Au-for-W substitution in a freestanding 2H-phase WSe$_2$ monolayer
functional: r2SCAN+rVV10
remark: not checked against measurements
energy to form the neutral defect, taking Au(fcc) and W(bcc) as reference states: 5.45 eV